First-principles data

PBEsol gives Y3Co2Ga (space group P4/mmm) (on the lattice of Sc3Co2Ga) a mean NN distance of 2.715 Å and a mean first-shell distance at the Y site of 2.891 Å.